DFT results

DD-r2SCANH predicts that C6F4I2 (P2_1/c) ((001) in-plane biaxial strain of +2%) has a calculated E_g^dir of 5.582 eV.
HSE06 predicts that B2PAs (R3m) ((10-10) in-plane biaxial strain of +2.4%) has a calculated E_g^dir of 3.391 eV and a hole effective mass (harmonic mean over directions) of 0.252 mₑ.
PBEsol predicts that AgYS2O8 (C2/m) (lattice fixed to that of AgInS2O8) has a calculated E_g^dir of 3.716 eV.
GW (G₀W₀@r2SCAN) predicts that C6H3Cl3 (C2/c) ((001) in-plane biaxial strain of -1.6%) has a calculated E_g^dir of 6.360 eV.
evGW0@r2SCAN gives AuCl3 (P2_1/c) ((001) in-plane biaxial strain of +0.75%) a calculated E_g^dir of 3.677 eV and a median optical excitation energy of 8.562 eV.
PBE0@PBE gives ZrPtS4 (P2/m) ((100) in-plane biaxial strain of +1%) a calculated E_g^dir of 2.492 eV.
B3LYP gives Tl2BaCd2Se4 (C2/m) a calculated E_g^dir of 2.634 eV.
HSE06 gives Zn3SSeTe (Imm2) a calculated E_g^dir of 1.896 eV.
HSE06 predicts that CsNa2TaSe3S (Cm) has a calculated E_g^dir of 2.970 eV.
mTASK predicts that C2N2Te (Cmce) has a calculated E_g^dir of 4.218 eV.
r2SCAN+rVV10 gives monoclinic tetrathiafulvalene (C6H4S4) a calculated E_g^dir of 1.372 eV.
PBEsol predicts that Ca2ZnO3 (Immm) has a calculated E_g^dir of 3.072 eV.
r2SCAN0 predicts that ScSb3S3Te3 (Pm) has a calculated E_g^dir of 1.609 eV.
HSE06 predicts that a two-dimensional structure of Sc2Sb2STe5 has a calculated E_g^dir of 1.623 eV.
HSE06 gives In4Al3Sb4As3 (Imm2) (lattice fixed to that of Ga4Al3Sb4As3) a calculated E_g^dir of 1.278 eV.
HSE06 gives CsKPH5 (Cm) a calculated E_g^dir of 3.502 eV and a hole effective mass (harmonic mean over directions) of 1.905 mₑ.